Relaxed structures from a DFT study of atomic H adsorbed on Ru/Si-terminated CsCl-type RuSi(110) precovered with 12.3 F per nm²

They can include metastable forms and reference structures, such as a clean host or a free molecule. Learned potentials proposed many of the starting structures, and made any amorphous part.

A slab (F12HRu32Si32), relaxed in rev-vdW-DF2 with the first 32 atoms held:
77
Lattice="10.1525 0 0 -3.3842 9.5719 0 0 0 22.5" pbc="T T F"
Ru 0.846 1.196 6
Si 3.384 1.196 6
Ru 5.922 1.196 6
Si 8.46 1.196 6
Si 0 3.59 6
Ru 2.538 3.59 6
Si 5.076 3.59 6
Ru 7.614 3.59 6
Ru -0.846 5.982 6
Si 1.692 5.982 6
Ru 4.23 5.982 6
Si 6.768 5.982 6
Si -1.692 8.375 6
Ru 0.846 8.375 6
Si 3.384 8.375 6
Ru 5.922 8.375 6
Si 0 0 8.072
Ru 2.538 0 8.072
Si 5.076 0 8.072
Ru 7.614 0 8.072
Ru -0.846 2.393 8.072
Si 1.692 2.393 8.072
Ru 4.23 2.393 8.072
Si 6.768 2.393 8.072
Si -1.692 4.786 8.072
Ru 0.846 4.786 8.072
Si 3.384 4.786 8.072
Ru 5.922 4.786 8.072
Ru -2.538 7.179 8.072
Si 0 7.179 8.072
Ru 2.538 7.179 8.072
Si 5.076 7.179 8.072
Ru 0.85 1.208 9.941
Ru 5.933 8.352 9.928
Ru 2.499 3.603 10.012
Ru 4.234 5.978 10.006
Si 8.544 1.134 10.139
Ru 7.632 3.539 10.103
Si 4.992 3.614 10.131
Si 3.416 8.289 10.097
Ru 0.869 8.479 10.097
Si 3.365 1.215 10.2
Ru 5.998 1.182 10.192
Si -0.029 3.563 10.241
Si 1.648 5.918 10.23
Si 6.757 5.915 10.183
Ru -0.844 6.048 10.16
Si -1.709 8.397 10.21
Ru 4.204 2.469 12.016
Ru 5.787 4.77 12.003
Ru 7.268 7.33 12.03
Ru 2.162 0.235 12.059
Ru -0.603 2.074 12.126
Ru 2.585 7.012 12.085
Ru 4.399 9.327 12.089
Si 7.104 2.166 12.23
Si 1.97 9.345 12.165
Ru 0.786 4.635 12.297
Si -0.615 6.524 12.749
Si 1.835 2.519 12.82
Si 4.861 6.97 12.851
Si 6.695 9.456 13.019
F 0.288 7.722 13.435
F 4.714 0.424 13.533
F 6.437 2.389 13.709
F 3.99 4.215 13.703
Si 2.609 5.224 13.664
H 4.154 9.461 13.693
F -1.788 6.696 13.947
F 7.955 4.33 14.015
Si -0.602 4.076 14.173
F 2.098 2.309 14.425
F -0.689 2.461 14.498
F 5.102 6.789 14.451
F 6.828 9.34 14.617
F 2.498 5.539 15.218
F -0.231 4.695 15.589

A slab (F12HRu32Si32), relaxed in rev-vdW-DF2 with the first 32 atoms held:
77
Lattice="10.1525 0 0 -3.3842 9.5719 0 0 0 22.5" pbc="T T F"
Ru 0.846 1.196 6
Si 3.384 1.196 6
Ru 5.922 1.196 6
Si 8.46 1.196 6
Si 0 3.59 6
Ru 2.538 3.59 6
Si 5.076 3.59 6
Ru 7.614 3.59 6
Ru -0.846 5.982 6
Si 1.692 5.982 6
Ru 4.23 5.982 6
Si 6.768 5.982 6
Si -1.692 8.375 6
Ru 0.846 8.375 6
Si 3.384 8.375 6
Ru 5.922 8.375 6
Si 0 0 8.072
Ru 2.538 0 8.072
Si 5.076 0 8.072
Ru 7.614 0 8.072
Ru -0.846 2.393 8.072
Si 1.692 2.393 8.072
Ru 4.23 2.393 8.072
Si 6.768 2.393 8.072
Si -1.692 4.786 8.072
Ru 0.846 4.786 8.072
Si 3.384 4.786 8.072
Ru 5.922 4.786 8.072
Ru -2.538 7.179 8.072
Si 0 7.179 8.072
Ru 2.538 7.179 8.072
Si 5.076 7.179 8.072
Ru 4.249 5.988 9.949
Ru 0.857 1.208 9.986
Ru 2.544 3.625 10.026
Ru -0.851 5.997 10.029
Ru 5.957 8.414 10.002
Ru 5.937 1.149 10.085
Si 0.054 3.576 10.119
Si 5.119 3.591 10.116
Ru 7.648 3.601 10.074
Ru 0.856 8.416 10.092
Si 3.441 8.355 10.134
Si 3.327 1.267 10.204
Si 1.668 6.018 10.199
Si 6.734 6.031 10.2
Si -1.687 8.333 10.226
Si 8.441 1.216 10.321
H 1.062 1.194 11.806
Ru 0.698 4.81 12.016
Ru 5.738 4.838 12.03
Ru 2.815 7.065 12.015
Ru -0.727 2.434 12.143
Ru 4.203 2.493 12.071
Ru 7.527 7.222 12.146
Ru 2.409 0.043 12.215
Si 4.885 0.053 12.168
Ru 4.37 9.395 12.191
Si 8.251 4.75 12.357
Si 3.184 4.673 12.59
Si 5.178 7.079 12.826
Si 6.693 9.453 12.957
Si 7.62 1.858 13.516
F 6.129 2.582 13.6
Si 2.502 1.905 13.668
F 0.6 6.919 13.713
F 2.156 9.397 13.704
F 1.044 2.732 13.821
F 8.08 4.566 14.003
Si -0.502 8.124 13.996
F 2.946 4.777 14.216
F -1.817 7.179 14.344
F 5.067 7.026 14.449
F 10.139 0.025 14.572
F 7.883 1.67 15.074
F 2.978 1.911 15.184
F -0.072 8.631 15.44

A slab (F12HRu32Si32), relaxed in rev-vdW-DF2 with the first 32 atoms held:
77
Lattice="10.1525 0 0 -3.3842 9.5719 0 0 0 22.5" pbc="T T F"
Ru 0.846 1.196 6
Si 3.384 1.196 6
Ru 5.922 1.196 6
Si 8.46 1.196 6
Si 0 3.59 6
Ru 2.538 3.59 6
Si 5.076 3.59 6
Ru 7.614 3.59 6
Ru -0.846 5.982 6
Si 1.692 5.982 6
Ru 4.23 5.982 6
Si 6.768 5.982 6
Si -1.692 8.375 6
Ru 0.846 8.375 6
Si 3.384 8.375 6
Ru 5.922 8.375 6
Si 0 0 8.072
Ru 2.538 0 8.072
Si 5.076 0 8.072
Ru 7.614 0 8.072
Ru -0.846 2.393 8.072
Si 1.692 2.393 8.072
Ru 4.23 2.393 8.072
Si 6.768 2.393 8.072
Si -1.692 4.786 8.072
Ru 0.846 4.786 8.072
Si 3.384 4.786 8.072
Ru 5.922 4.786 8.072
Ru -2.538 7.179 8.072
Si 0 7.179 8.072
Ru 2.538 7.179 8.072
Si 5.076 7.179 8.072
Ru 4.219 5.991 9.91
Ru 0.891 1.196 9.958
Ru 2.542 3.609 10.003
Ru 5.949 8.388 9.95
Si 0.048 3.553 10.127
Si 5.06 3.621 10.147
Ru -0.851 6.03 10.089
Ru 0.893 8.47 10.128
Ru 6.068 1.207 10.229
Si 8.562 1.15 10.167
Si 3.335 1.264 10.18
Si 1.666 5.989 10.18
Si 6.703 6.064 10.197
Si 3.424 8.336 10.181
Si -1.7 8.35 10.25
Ru 7.566 3.754 10.472
H 1.092 1.38 11.773
Ru 0.814 4.712 11.979
Ru 2.88 6.945 12.032
Ru -0.627 2.234 12.069
Ru 4.179 2.451 12.08
Ru 5.443 5.071 12.063
Ru 4.559 9.324 12.116
Si 4.746 0.032 12.197
Si 7.14 2.072 12.215
Ru 7.278 7.4 12.177
Ru 2.32 0.132 12.274
Si 7.891 5.097 12.536
Si 3.154 4.584 12.728
Si 5.012 7.167 13.128
Si 10.115 0.091 13.154
F -0.826 4.971 13.415
F 6.331 2.267 13.624
F 2.15 9.304 13.611
Si 2.515 1.983 13.739
F 1.091 2.83 13.949
F 7.039 4.662 13.902
F 0.554 7.133 13.861
Si -0.621 8.236 14.083
F 2.924 4.743 14.346
F -1.935 7.262 14.375
F 4.985 7.163 14.735
F 10.053 0.178 14.766
F 3.062 1.949 15.231
F -0.32 8.789 15.542

A slab (F12HRu32Si32), relaxed in rev-vdW-DF2 with the first 32 atoms held:
77
Lattice="10.1525 0 0 -3.3842 9.5719 0 0 0 22.5" pbc="T T F"
Ru 0.846 1.196 6
Si 3.384 1.196 6
Ru 5.922 1.196 6
Si 8.46 1.196 6
Si 0 3.59 6
Ru 2.538 3.59 6
Si 5.076 3.59 6
Ru 7.614 3.59 6
Ru -0.846 5.982 6
Si 1.692 5.982 6
Ru 4.23 5.982 6
Si 6.768 5.982 6
Si -1.692 8.375 6
Ru 0.846 8.375 6
Si 3.384 8.375 6
Ru 5.922 8.375 6
Si 0 0 8.072
Ru 2.538 0 8.072
Si 5.076 0 8.072
Ru 7.614 0 8.072
Ru -0.846 2.393 8.072
Si 1.692 2.393 8.072
Ru 4.23 2.393 8.072
Si 6.768 2.393 8.072
Si -1.692 4.786 8.072
Ru 0.846 4.786 8.072
Si 3.384 4.786 8.072
Ru 5.922 4.786 8.072
Ru -2.538 7.179 8.072
Si 0 7.179 8.072
Ru 2.538 7.179 8.072
Si 5.076 7.179 8.072
Ru 0.85 1.208 9.941
Ru 5.933 8.352 9.928
Ru 2.499 3.603 10.012
Ru 4.234 5.979 10.005
Si 8.543 1.133 10.139
Ru 7.631 3.538 10.105
Si 4.992 3.615 10.13
Si 3.416 8.289 10.097
Ru 0.869 8.477 10.098
Si 3.365 1.214 10.201
Ru 5.997 1.181 10.194
Si -0.029 3.563 10.241
Si 1.646 5.918 10.23
Si 6.756 5.914 10.183
Ru -0.845 6.047 10.16
Si -1.709 8.398 10.211
Ru 4.202 2.473 12.015
Ru 5.784 4.773 12.002
Ru 7.265 7.329 12.03
Ru 2.161 0.235 12.059
Ru -0.604 2.074 12.125
Ru 2.584 7.011 12.085
Ru 4.399 9.326 12.09
Si 7.105 2.164 12.229
Si 1.972 9.343 12.164
Ru 0.785 4.635 12.298
Si -0.617 6.525 12.748
Si 1.833 2.519 12.82
Si 4.859 6.97 12.855
Si 6.694 9.457 13.021
F 0.279 7.73 13.432
F 4.712 0.428 13.527
F 6.432 2.391 13.704
F 3.984 4.215 13.708
Si 2.605 5.224 13.667
H 4.153 9.462 13.694
F -1.791 6.693 13.945
F 7.952 4.327 14.008
Si -0.605 4.076 14.171
F 2.096 2.307 14.424
F -0.69 2.462 14.5
F 5.1 6.791 14.456
F 6.828 9.34 14.619
F 2.491 5.542 15.221
F -0.241 4.699 15.588

A slab (F12Ru32Si32), relaxed in rev-vdW-DF2 with the first 32 atoms held:
76
Lattice="10.1525 0 0 -3.3842 9.5719 0 0 0 22.5" pbc="T T F"
Ru 0.846 1.196 6
Si 3.384 1.196 6
Ru 5.922 1.196 6
Si 8.46 1.196 6
Si 0 3.59 6
Ru 2.538 3.59 6
Si 5.076 3.59 6
Ru 7.614 3.59 6
Ru -0.846 5.982 6
Si 1.692 5.982 6
Ru 4.23 5.982 6
Si 6.768 5.982 6
Si -1.692 8.375 6
Ru 0.846 8.375 6
Si 3.384 8.375 6
Ru 5.922 8.375 6
Si 0 0 8.072
Ru 2.538 0 8.072
Si 5.076 0 8.072
Ru 7.614 0 8.072
Ru -0.846 2.393 8.072
Si 1.692 2.393 8.072
Ru 4.23 2.393 8.072
Si 6.768 2.393 8.072
Si -1.692 4.786 8.072
Ru 0.846 4.786 8.072
Si 3.384 4.786 8.072
Ru 5.922 4.786 8.072
Ru -2.538 7.179 8.072
Si 0 7.179 8.072
Ru 2.538 7.179 8.072
Si 5.076 7.179 8.072
Ru 4.232 5.981 9.928
Ru 0.841 1.177 10.011
Ru 2.53 3.613 10.033
Ru -0.861 6.001 10.035
Ru 5.955 8.406 9.982
Ru 5.941 1.149 10.086
Si 0.06 3.591 10.106
Si 5.122 3.588 10.13
Ru 7.642 3.614 10.104
Ru 0.893 8.393 10.084
Si 3.443 8.355 10.14
Si 3.327 1.276 10.196
Si 1.659 6.016 10.205
Si 6.723 6.045 10.178
Si -1.67 8.353 10.199
Si 8.464 1.251 10.29
Ru 0.697 4.827 12.046
Ru 5.67 4.939 12.025
Ru 2.893 7.007 12.024
Ru -0.68 2.491 12.137
Ru 4.21 2.483 12.071
Ru 7.504 7.272 12.114
Ru 4.423 9.417 12.148
Si 4.957 0.022 12.172
Ru -0.887 9.557 12.167
Si 8.21 4.849 12.289
Si 3.192 4.615 12.665
Si 0.101 0.128 12.792
Si 5.207 7.174 12.877
Si 7.649 1.857 13.478
Si 2.47 1.855 13.597
F 6.153 2.562 13.556
F 0.505 6.772 13.635
F 2.197 9.359 13.714
F 1.036 2.757 13.752
F 8.044 4.563 13.923
Si -0.515 8.061 13.943
F 2.964 4.759 14.284
F -1.878 7.204 14.328
F 0.041 0.163 14.428
F 5.109 7.186 14.494
F 7.927 1.701 15.035
F 2.883 1.828 15.134
F -0.003 8.521 15.375
